Computed values

## Cd₃MnS₃Se (space group #123)
GGA-PBEsol results
remark: not the ground state
total magnetic moment per atom: 0.6 μB per atom

## SrMnIn₃ (space group #221)
HSE results
total magnetic moment per atom: 0.0 μB per atom

## ordered Hf₀.₅Ti₀.₅Zr₂Ga₂ (space group #83)
r²SCAN results
remark: doubtful
total magnetic moment per atom: 0.4 μB per atom

## Tl₂FeSe₂ (space group #72), cell parameters taken from K₂FeSe₂
GGA-PBEsol results
total magnetic moment per atom: 0.8 μB per atom